First-principles data

DFT (r2SCAN) run on tetragonal iron iridium gallium germanide (Fe₄Ir₂GaGe) (space group P4̄m2) finished: elastic stiffness C11 = 327 GPa, elastic stiffness C12 = 85.8 GPa, elastic stiffness C13 = 191 GPa, elastic stiffness C33 = 222 GPa, elastic stiffness C44 = 120 GPa, elastic stiffness C66 = 15.6 GPa